Calculated properties

| Compound | Symmetry | System | Functional | Remark | Result |
|---|---|---|---|---|---|
| CV2 | P-3m1 | +1.2% uniaxial deformation along [11-20] | HSE06 | doubtful: the cells may differ in a second way, such as a distortion that only some of them made, so their differences needn't come from the stated change | lowest zone-center optical phonon frequency (negative if imaginary) 255.4 cm⁻¹ |
| Li3NbO4 | I4/mmm | at 9 GPa | PBEsol | - | lowest zone-center optical phonon frequency (negative if imaginary) 68.81 cm⁻¹ |
| ceria (CeO2) | Fm-3m | +0.5% biaxial strain in the (111) plane | optPBE-vdW | - | lowest zone-center optical phonon frequency (negative if imaginary) 255.9 cm⁻¹ |
| ordered GaP0.5Sb0.5 | C2/m | - | PET-OMat-S (machine-learned potential) | - | lowest zone-center optical phonon frequency (negative if imaginary) 57.69 cm⁻¹ |
| Zn2Si2PAs3 | C2 | +3% biaxial strain in the (001) plane | PBEsol | - | lowest zone-center optical phonon frequency (negative if imaginary) 81.42 cm⁻¹ |
| GeBi2Te4 | R-3m | -0.75% uniaxial strain along [1-100] | r2SCAN+rVV10 | - | lowest zone-center optical phonon frequency (negative if imaginary) 29.71 cm⁻¹ |
| ZrGe | Cmcm | +3% biaxial strain in the (001) plane | PBEsol | - | lowest zone-center optical phonon frequency (negative if imaginary) 88.46 cm⁻¹ |
| ScRhGa5 | P4/mmm | - | HSE06 | - | lowest zone-center optical phonon frequency (negative if imaginary) 95.20 cm⁻¹ |
| MgYZn2Ga | I-4m2 | - | HSE06 | - | lowest zone-center optical phonon frequency (negative if imaginary) 92.34 cm⁻¹ |
| InY2Ag | P4/mmm | - | r2SCAN | - | lowest zone-center optical phonon frequency (negative if imaginary) 84.38 cm⁻¹ |
| BeCdZn2S4 | Amm2 | - | PBEsol | - | lowest zone-center optical phonon frequency (negative if imaginary) 47.21 cm⁻¹; mean electronic dielectric constant ε_∞ 5.994; long-wavelength index of refraction (isotropic average) 2.448 |
| Mg2ZrTiO6 | C2/m | - | rigid-ion Morse (force field) | - | lowest zone-center optical phonon frequency (negative if imaginary) -98.83 cm⁻¹ |
| MoPt2-type WPt2 | - | +1% biaxial strain parallel to (001) | r2SCAN | - | lowest zone-center optical phonon frequency (negative if imaginary) 104.8 cm⁻¹ |
| Sr2PtNi3 | R-3m | - | r2SCAN | - | lowest zone-center optical phonon frequency (negative if imaginary) 82.44 cm⁻¹ |
| ordered PbGe3.5Si1.5 | P3m1 | - | r2SCAN | - | lowest zone-center optical phonon frequency (negative if imaginary) 27.64 cm⁻¹ |
| Cs3Ag3Sb2 | R-3m | - | PBEsol | - | lowest zone-center optical phonon frequency (negative if imaginary) 25.51 cm⁻¹; mean electronic dielectric constant ε_∞ 7.729; long-wavelength index of refraction (isotropic average) 2.780 |